DFT results

formula, symmetry, system, lab value, functional, remark, calculated bandgap energy [eV]
ordered Ga0.5Al0.5As0.5Sb0.5, Pmm2, -, -, HSE06, -, 0.87
ordered CaZr0.5Hf0.5O3, P4mm, -, -, PBE0, -, 5.83
NbZrO4, P4/nbm, -, -, PBE, -, 0.00
ZnAl2S4, -, sheet, -, HSE06, -, 0.00
SrPbTi2O6, P4/mmm, -, Pb0.5Sr0.5TiO3 (alloy): optical gap = 3.55 eV (film), HSE06, -, 3.23
B4PN3, P-43m, -, -, PBE0, -, 3.61
Ni2SiO4, Fd-3m, nonmagnetic calculation, -, PBE+U, -, 0.00
WAs2, C2/m, "(010) in-plane biaxial strain of -2.4%, no out-of-plane cell relaxation", -, PBE, -, 0.00
LiTaO3, C2/c, -, LiTaO3 (R3c): band gap = 4.7 eV, PBE0@PBE, -, 6.76
InGaO3, R-3, "(0001) in-plane biaxial strain of +1%, no out-of-plane cell relaxation", "unstrained InGaO3 (β-Ga2O3 type, C2/m): band gap = 3.3 eV (approximate)", PBEsol, -, 1.49
Ga2AlP2As, P3m1, -2% uniaxial strain along [1-100], -, GW (G0W0 from PBE), -, 1.79
LaLuAl2O6, R3, -, -, LAK, -, 5.93
PbZnSSe, P3m1, uniaxial strain ε = +3% along [0001], -, HSE06@PBE, -, 1.05
Ge2InSbTe5, Cm, (100) in-plane biaxial strain of +3%, -, HSE06@PBE, "doubtful: the k-points may have missed a band edge, or a crossing of bands", 0.70
Ga2CS, R3m, -2% uniaxial strain along [0001], -, PBEsol, -, 0.85
PtP2SnSe6, C2, uniaxial strain ε = +1% along [001], -, HSE06@PBE, -, 1.11